DFT results

At the LDA level, Sn6Se2TeS3 (C2) shows a calculated band gap of 0.0 eV.
Experimentally, unstrained Cu2ZnGeSe4 (phase not stated) has a band gap of 1.6 eV (direct). At the HISS level, stannite Cu₂ZnGeSe₄ (biaxially strained by -1% in the (001) plane) shows a calculated band gap of 1.5 eV.
At the HISS level, AlB₄P₅ (R3m, #160) (remark: doubtful) shows a calculated band gap of 0.7 eV.
According to r²SCAN, CuPt-ordered GaAlAs₂ has a calculated band gap of 1.3 eV.